Simulation summary

* bare RuAl (110) substrate, surface Ru atom (bonded to H, 6 Al and 4 Ru, and to C of the adsorbate; 0.1 Å above the adsorbate-free surface's top heavy atom) beside intact adsorbed C2H4, adsorbed at an areal density of 1.00/nm²: PBEsol ΔSCF on r2SCAN+rVV10 geometries (remark: its lab check passed, but had no case like this) core-level Ru 3d5/2 binding-energy shift (relative to the substrate's own line) 0.04 eV
* silanol-terminated SiO<sub>2</sub> (α-cristobalite, (101) face) with 4.9 single ≡Si–OH sites per nm², Ru atom (in a molecule with no bond to the surface; bonded to 10 C) of intact adsorbed (benzene)(1,3-cyclohexadiene)ruthenium, adsorbed at an areal density of 0.61/nm²: PBEsol ΔSCF on r2SCAN+rVV10 geometries (remark: not checked against measurements; less sure for a transition metal in a compound) core-level Ru 3d5/2 binding-energy shift (relative to Ru bonded to 10 C in gaseous Ru(C6H6)(chd)) 0.14 eV